Calculated properties

1. trigonal Al3SbAs2 in P3m1: PBE0 calculated smallest direct gap 2.008 eV